First-principles data

Formula, Symmetry, Theory, Net moment [μB per atom]
RbCuCo2Br8, P-3, r2SCAN+U+rVV10, 0.3
Ti5VZn4, P4/mmm, r²SCAN, 0.0
Mn4O7F, Pc, r2SCAN+U, 1.1
SrFeC, P4/nmm, r2SCAN+rVV10, 0.0